DFT results

Si [Fd-3m], vanadium interstitial at the 90° Shockley partial, Burgers vector 1/6⟨112⟩, line along ⟨110⟩, glide plane (111), core structure: glide set, with the double-period reconstruction, one defect per 15.4 Å of line; r²SCAN; nearest-neighbor distance of V in bulk, q = +1 2.47 angstrom; q_Löwdin(V), bulk, defect charge +1 0.61 e; Hirshfeld-projected atomic moment of vanadium in the bulk for defect charge +1 2.41 Bohr magnetons